With HSE06, we obtain for an O vacancy near an interface of the HfO2/SiO2/Si(001) stack (0.4 Å on the a-SiO2 side of interface 3, the second one between SiO2 and HfO2, at a site bonded to 2 Hf + 1 Si) (remark: one site in one model; not converged with the cell's size; this method missed its lab check) a spacing of the (q/q−1) and (q+1/q) charge transition levels, U_eff = ε(q/q−1) − ε(q+1/q), at q = +1 of -2.41 eV.
With TASK, we obtain for a Si vacancy near the interface of SiO2 on the (1-100) face of 4H-SiC (2.1 Å inside the 4H-SiC as measured from interface 2, site with 4 bonds to C) (remark: one site in one model; the defect moves or rebonds away from this site; includes a wider rearrangement of the stack; the same calculation in HSE06 missed its lab check) a spacing of the (q/q−1) and (q+1/q) charge transition levels, U_eff = ε(q/q−1) − ε(q+1/q), at q = +1 of 1.28 eV, a spacing of the (q/q−1) and (q+1/q) charge transition levels, U_eff = ε(q/q−1) − ε(q+1/q), at q = 0 of -0.30 eV and a spacing of the (q/q−1) and (q+1/q) charge transition levels, U_eff = ε(q/q−1) − ε(q+1/q), at q = -1 of 0.36 eV.
Calculations on an interface-adjacent In vacancy in the Al2O3/In0.5Ga0.5As(001) heterostructure with a cation-terminated In0.5Ga0.5As surface (6.4 Å into the In0.5Ga0.5As from interface 2, the lower cation-terminated (001) face of In0.5Ga0.5As against Al2O3, at a site bonded to 4 As) with r2SCAN (remark: one site in one model; the defect moves or rebonds away from this site; the same calculation in HSE06 missed its lab check) yield a spacing of the (q/q−1) and (q+1/q) charge transition levels, U_eff = ε(q/q−1) − ε(q+1/q), at q = +2 of -0.86 eV, a spacing of the (q/q−1) and (q+1/q) charge transition levels, U_eff = ε(q/q−1) − ε(q+1/q), at q = +1 of 0.91 eV, a spacing of the (q/q−1) and (q+1/q) charge transition levels, U_eff = ε(q/q−1) − ε(q+1/q), at q = 0 of -0.42 eV and a spacing of the (q/q−1) and (q+1/q) charge transition levels, U_eff = ε(q/q−1) − ε(q+1/q), at q = -1 of 0.15 eV.
Calculations on interstitial O near the a-ZrO2/a-Al2O3 interface (depth 5.3 Å in amorphous ZrO2 measured from interface 1, bonds to 1 O and 2 Zr in the +2 charge state and to 3 Zr in the -2 state) with r2SCAN (remark: one site in one model; not converged with the cell's size; its depth differs with its charge; the same calculation in HSE06 missed its lab check) yield a spacing of the (q/q−1) and (q+1/q) charge transition levels, U_eff = ε(q/q−1) − ε(q+1/q), at q = 0 of 0.93 eV and a spacing of the (q/q−1) and (q+1/q) charge transition levels, U_eff = ε(q/q−1) − ε(q+1/q), at q = -1 of -1.27 eV.
With r2SCAN, we obtain for missing O atom near the interface of a SiO2 film on GaN(1-100) (at a depth of 3.9 Å in amorphous SiO2 from interface 1, 2-fold coordinated by Si) (remark: one site in one model; the same calculation in HSE06 missed its lab check) a spacing of the (q/q−1) and (q+1/q) charge transition levels, U_eff = ε(q/q−1) − ε(q+1/q), at q = +1 of -0.90 eV.
Calculations on an O vacancy near the interface of SiO2 on the polar faces of Al0.25Ga0.75N (1.4 Å into the amorphous SiO2 from interface 2, the N face, (000-1), of Al0.25Ga0.75N against SiO2, at a site bonded to 2 Si) with r2SCAN (remark: one site in one model; not converged with the cell's size; the same calculation in HSE06 missed its lab check) yield a spacing of the (q/q−1) and (q+1/q) charge transition levels, U_eff = ε(q/q−1) − ε(q+1/q), at q = +1 of -1.08 eV.
With HSE06, we obtain for V_Ga near the interface of Al2SiO5 with the (0001) face of GaN (1.5 Å deep in GaN from interface 2, the N-polar (000-1) face of GaN in contact with Al2SiO5, 4-fold N coordinated) (remark: one site in one model; this method missed its lab check) a spacing of the (q/q−1) and (q+1/q) charge transition levels, U_eff = ε(q/q−1) − ε(q+1/q), at q = -1 of 0.60 eV.
With HISS, we obtain for substitutional Ge on an Hf site near the amorphous HfO2/amorphous SiO2 interface (at a depth of 0.1 Å in amorphous HfO2 from interface 2, 7-fold coordinated by O) (remark: one site in one model; includes a wider rearrangement of the stack; not converged with the cell's size; the same calculation in HSE06 missed its lab check) a spacing of the (q/q−1) and (q+1/q) charge transition levels, U_eff = ε(q/q−1) − ε(q+1/q), at q = -1 of -1.20 eV.